First-principles data

monoclinic ordered Sn0.5Ge0.5S2 (#10)
functional: LDA
CBM effective mass: 0.44 m₀

orthorhombic In2GaSb3 (#44)
functional: MACE-MPA-0 (machine-learned potential)
K0: 44 GPa

hexagonal ordered Ta0.5Nb0.5C (#187), (11-20) facet, 7.4 Å film
functional: PBEsol
⟨dNN⟩: 2.072 Å
vertical distance between the film's topmost and bottommost nuclei: 5.978 Å
minimum nearest-neighbour distance: 2.014 Å

monoclinic Zr3SnSi4S2O14 (#6)
functional: LDA
CBM effective mass: 0.77 m₀

Cu3Al2, (001) film, about 10 Å thick ({103} on the underlying tetragonal axes), with Sn for the outermost Al
functional: PW91
calculated energy band gap: 0.00 eV

orthorhombic CoNi3Si8 (#65), Ge substitutional on Si (GeSi) (next to 2 Co, 2 Ni and 6 Si), 12.5% Ge
functional: r2SCAN
D(E) averaged from about 0.4 eV below to about 0.4 eV above EF: 0.187 states/eV per atom

hexagonal ordered AlSe0.5S0.5 (#187), neutral S vacancy (VS), 32-atom cell, from the pure elements
functional: SevenNet-l3i5 (machine-learned potential)
remark: doubtful: it includes the strain energy of another functional's geometry
formation energy: 3.70 eV

orthorhombic ScTaB4 (#47), neutral C interstitial (C_i), 24-atom cell, from the pure elements
functional: PET-MAD-S 1.6 (machine-learned potential)
formation energy: 4.93 eV

LaGeSn (I-4m2), (100) surface, 8.7 Å film
functional: PBE
E_surf: 0.66 J/m²

monoclinic TaSnS4 (#10), neutral Ta antisite on the Sn site (TaSn), 24-atom cell, from the pure elements
functional: optB88-vdW
remark: doubtful: it includes the strain energy of another functional's geometry
formation energy: -2.34 eV

hexagonal ZrS (#194), (10-10) facet, 5.8 Å film
functional: r2SCAN
WF: 3.39 eV

InP
functional: r2SCAN
highest phonon frequency at q = 0 for the cell used in the calculation: 323.8 cm^-1

O3-type NaCrS2, (11-20) facet, 5.3 Å film
functional: PBEsol
highest spin magnetic moment among all atomic sites: 2.844 Bohr magnetons

Nb3Au2, (001) film, about 8 Å thick, with Hg for the outermost Au
functional: PBEsol
⟨dNN⟩: 2.861 Å
height difference Δz between the highest and lowest atoms: 6.423 Å
separation between a replacement atom and the closest atom in the rest of the thin film: 2.957 Å

monoclinic Hf3Ge2SiN8 (#12)
functional: PBEsol
volume: 11.3 Å3/atom

CuAu-type LiBi, (110) facet, 7.1 Å film
functional: PBE
remark: doubtful: it includes the strain energy of another functional's geometry
E_surf: 0.36 J/m²

monoclinic ordered Sn0.5Si0.5Ge4C (#8)
functional: PET-OMat-S (machine-learned potential)
formation energy from the elements: 0.34 eV per atom

θ-Al2O3 (#12), neutral O vacancy (VO) (site 3 of 3), 30-atom cell
functional: HSE06@PBE
calculated widest DOS gap near the Fermi level EF: 4.595 eV
calculated highest occupied to lowest unoccupied eigenvalue gap: 4.595 eV
expt.: undoped Al2O3 (θ, C2/m): band gap 7.4 eV

monoclinic ordered Cs0.5Rb0.5GeCl3 (#6)
functional: PBE
calculated energy band gap: 3.69 eV

tetragonal RuNiSi4 (#123), (101) facet, 12.7 Å film
functional: PET-OMAD-S (machine-learned potential)
remark: doubtful: the cells may differ in a second way, such as a distortion that only some of them made, so their differences needn't come from the stated change
E_surf: 1.16 J/m²

triclinic AgInCl4 (#2)
functional: LDA
calculated energy band gap: 1.44 eV

rutile HfO2 (#136), (100) facet, 7.3 Å film
functional: HSE06@PBE
CBM depth below vacuum: 3.14 eV
expt.: HfO2 (phase not stated): electron affinity 2.5 eV

rhombohedral GeSb2STe3 (#160), neutral Ge antisite on the Te site (GeTe) (next to 6 Sb), 28-atom cell, from the pure elements
functional: LDA
formation energy: 1.17 eV

B20 NiSi (P213), (001) surface, 4.5 Å film
functional: PBEsol
WF: 4.75 eV
expt.: NiSi (Pnma): work function 4.82 eV

orthorhombic SrCu2O3 (#59)
functional: PBE
remark: doubtful
lattice parameter c: 3.581 Å

trigonal Cs5RbCl6 (#164), neutral H interstitial (H_i), 36-atom cell, from the pure elements
functional: PBEsol
formation energy: 2.24 eV

monoclinic BiSbSeTe2 (#12), two-dimensional crystal, 1 layer
functional: PBE+D3(BJ)
ionization potential: 5.11 eV

alpha-SnO (#129), neutral Sn vacancy (VSn), under -0.75% of biaxial strain in the (001) plane, 32-atom cell, O-rich
functional: PBE+D3(BJ)
formation energy: -0.58 eV

Mg5Pb (P-62m), Zn substituting for Mg (next to 10 Mg and 2 Pb), 1 in 30
functional: optB88-vdW
D(E) averaged from about 0.4 eV below to about 0.4 eV above EF: 0.406 states/eV per atom

tetragonal ordered Ga0.8Al0.2P (#119)
functional: PBEsol
remark: without LO-TO splitting
highest optical phonon frequency at Γ: 455 cm^-1

orthorhombic Ru2CuAl (#31), (100) facet, 8.6 Å film
functional: PW91
D(E) averaged from about 0.2 eV below to about 0.2 eV above EF: 0.883 states/eV per atom

TiSn3S7Se, neutral Se antisite on the S site (SeS) (site 3 of 5) in a sheet, 36-atom cell, from the pure elements
functional: r2SCAN
formation energy: 0.20 eV